Pt$_{3}$IrMo$_{4}$ (Pmm2), -2.25% biaxial strain parallel to (001) / LDA / maximum distance from Mo to its first-shell neighbors: 2.828 Å / strain component in the direction normal to (001): 1.633 %
TiAlN2 (P4/mmm) / PBEsol / ρ: 4.785 g/cc / mean nearest-neighbour distance: 2.064 Å / unit-cell edge length a: 2.919 Å / cell length c: 4.188 Å / average of the 6 shortest interatomic distances from the Ti site: 2.074 Å